First-principles data

## In$_2$Se [P6$_3$/mmc], (0001) facet, 5.6 Å film
GGA-PBEsol results
electron affinity (EA): 3.77 eV

## LaCo2 [P6/mmm], (11-20) surface, 7.8 Å film
HSE06 hybrid DFT results
remark: doubtful: it includes the strain energy of another functional's geometry
surface energy γ: 0.99 J/m²

## Mo$_4$SSe$_4$Te$_3$ [Cm], neutral S-on-Mo antisite (next to 2 Se and 4 Te), 24-atom cell, from the pure elements
HSE06 hybrid DFT results
remark: doubtful: it includes the strain energy of another functional's geometry
E$_f$: 4.39 eV

## InGaSe$_2$ [Pmma]
mBJ results
theoretical maximum gap around the Fermi energy: 1.584 eV
theoretical E$_{LUMO}$ − E$_{HOMO}$: 1.584 eV

## RhPdCuIn [F$\bar{4}$3m]
HSE06 hybrid DFT results
electronic DOS in a window of about ±0.4 eV centered on the Fermi energy: 0.187 states/eV per atom

## Ge$_3$Si [P2$_1$/m], substitutional Ga impurity at the Ge site (site 4 of 6), 1 in 24
GGA-PBEsol results
ΔE$_{sub}$: 0.22 eV

## Co$_2$PtNi [I4/mmm]
r²SCAN+rVV10 results
remark: doubtful: it includes the strain energy of another functional's geometry
heat of formation: -0.10 eV atom⁻¹

## Y$_3$CuGa$_2$Al$_3$ [P$\bar{6}$2m], (10$\bar{1}$0) facet, 6.0 Å film
HSE06 hybrid DFT results
electronic DOS in a window of about ±0.2 eV centered on the Fermi energy: 0.635 states/eV per atom

## BaZnGe$_3$ [I4mm], substitutional Au impurity at the Zn site, 1 in 5
r2SCAN meta-GGA results
ΔE$_{sub}$: -0.62 eV

## La$_2$Pd$_3$AuSb$_4$ [P$\bar{4}$m2], neutral Au-on-La antisite, 30-atom cell
r2SCAN meta-GGA results
average outward relaxation of the first-neighbor shell around the defect: 0.019 Å
maximum atomic displacement in the host lattice: 0.186 Å

## Mn$_4$GeS$_8$ [R$\bar{3}$m], neutral interstitial N, 26-atom cell
r2SCAN meta-GGA results
maximum atomic displacement in the host lattice: 2.149 Å

## Lu5Sn3O [Fmmm]
GAM results
electronic DOS in a window of about ±0.4 eV centered on the Fermi energy: 0.595 states/eV per atom